Compound, Symmetry, Functional, Remark, Formation energy referenced to the R32 phases of GaAlO3 and InAlO3 [meV atom⁻¹]
Al2GaInO6, #146, DFT (PBEsol), doubtful: it includes the strain energy of another functional's geometry, 3.420